According to HSE06, LaAs2O4I (No. 123) has a lowest zone-centre optic mode frequency (negative when imaginary) of -312.4 cm-1. At the r2SCAN+SOC level, Hf2Mo3VC6 (P3m1) (on the lattice of Hf2Ta3VC6) shows a density of states within about 0.4 eV of the Fermi energy of 0.457 states/eV per atom.